First-principles data

cesium iron oxide (Cs4Fe4O9) (space group P-3)
functional: r2SCAN+rVV10
magnetic moment per atom: 0.00 μB/atom

vanadium rhodium boride (V3RhB4) (space group Pmmm)
functional: DFT-PBE
magnetic moment per atom: 0.00 μB/atom

cesium gadolinium selenide (Cs5GdSe4) (space group Pmmn)
functional: DFT-PBE
magnetic moment per atom: 0.70 μB/atom

Pt2HfGa intermetallic (space group P6_3/mmc)
functional: DFT-r2SCAN
magnetic moment per atom: 0.00 μB/atom